Simulation summary

r2SCAN+U+rVV10 predicts that the (001) surface of Co(OH)2 [C2/m] (ending in H over O, from the bulk band edges) has an E_vac − E_VBM of 3.32 eV.
DFT-r2SCAN gives a Ga₂GeO₅(110) slab [Pnnm] (2 O termination above half a plane of Ga₂Ge₂O₂ and O, from the bulk band edges) an E_vac − E_VBM of 9.32 eV.
DFT-HSE06 predicts that the (001) surface of K3NS2O6·H2O [P-1] (ending in H over KO, from the bulk band edges) has an E_vac − E_VBM of 6.88 eV.
DFT-HSE06 gives the (001) surface of YCrO4F [C2/m] (ending in O over Cr, from the bulk band edges) an E_vac − E_VBM of 9.44 eV.
DFT-r2SCAN gives an orthorhombic tungsten(VI) oxide(110) slab [Pbcn] (WO₀.₅ (out of WO) termination above 0.5 O (out of WO) and 2 O, from the bulk band edges) an E_vac − E_VBM of 8.58 eV.
r2SCAN+rVV10 predicts that the (01-18) surface of InAlSb2 [R3m] (ending in InAlSb2 over InAlSb2, from the bulk band edges) has an E_vac − E_VBM of 4.79 eV.
r2SCAN+rVV10 gives a Ca₅Ga₂Sb₆(010) slab [Pbam] (half a plane of Ca termination above Ca and Sb, from the bulk band edges) an E_vac − E_VBM of 3.06 eV.
DFT-r2SCAN predicts that a LiGaSi₂O₆ clinopyroxene(110) slab [C2/c] (O termination above GaO, from the bulk band edges) has an E_vac − E_VBM of 8.49 eV.
DFT-HSE06 predicts that the (101) surface of SrGe2 [Pnma] (ending in Ge over 3 Ge, from the bulk band edges) has an E_vac − E_VBM of 4.02 eV.
DFT-HSE06 predicts that a monoclinic scandium oxyfluoride(100) slab (F termination above Sc, from the bulk band edges) has an E_vac − E_VBM of 8.65 eV.
r2SCAN+U predicts that the (110) surface of Sr2TaMoO6 [I4/m] (ending in O over TaMoO2, from the bulk band edges) has an E_vac − E_VBM of 4.22 eV.
DFT-r2SCAN predicts that a ZrAuIn(311) slab [F4̄3m] (In termination above Zr, from the bulk band edges) has an E_vac − E_VBM of 4.41 eV.
DFT-HSE06 gives an ordered Cd₀.₁₂₅Zn₀.₈₇₅Se(110) slab [F4̄3m] (Se termination above Zn₄Se₂, from the bulk band edges) an E_vac − E_VBM of 6.29 eV.
DFT-HSE06 predicts that the (0001) face of scandium(III) sulfate (Sc₂(SO₄)₃) [R3̄c] (Sc termination above 3 O, from the bulk band edges) has an E_vac − E_VBM of 8.73 eV.
DFT-r2SCAN gives the (001) face of anglesite (lead(II) sulfate) [Pnma] (O termination above O and Pb, from the bulk band edges) an E_vac − E_VBM of 7.76 eV.
DFT-HSE06 gives the (011) face of pauflerite (vanadium(IV) oxide sulfate) (half a plane of O termination above S, half a plane of O and 2 O, from the bulk band edges) an E_vac − E_VBM of 10.00 eV.
r2SCAN+U gives a kotoite-type cobalt orthoborate(001) slab (Co termination above 2 O, from the bulk band edges) an E_vac − E_VBM of 5.73 eV.
r2SCAN+U gives the (10-2) surface of angelellite (Fe4O3(AsO4)2) [P-1] (ending in O over O and O, from the bulk band edges) an E_vac − E_VBM of 7.42 eV.
DFT-r2SCAN gives an orthorhombic barium germanate(011) slab (BaO termination above O, from the bulk band edges) an E_vac − E_VBM of 5.52 eV.
DFT-HSE06 gives the (311) face of bismuth disulfide (BiS₂) [C2/m] (S termination above S and Bi, from the bulk band edges) an E_vac − E_VBM of 5.87 eV.
r2SCAN+rVV10 predicts that a Nd₃Au₃Bi₄(110) slab [I4̄3d] (NdAu termination above Bi, from the bulk band edges) (remark: 4f levels left out) has an E_vac − E_VBM of 4.30 eV.
DFT-HSE06 gives the (11-20) surface of NiInGaF6 [P312] (ending in F over F and F, from the bulk band edges) an E_vac − E_VBM of 7.01 eV.
r2SCAN+U gives the (001) surface of NiTa2O6 [P42/mnm] (ending in half a plane of NiO2 over TaO2, from the bulk band edges) an E_vac − E_VBM of 6.60 eV.
DFT-HSE06 predicts that a Cu₂ZnSiTe₂Se₂(110) slab [C2] (half a plane of Zn termination above Te, from the bulk band edges) has an E_vac − E_VBM of 4.89 eV.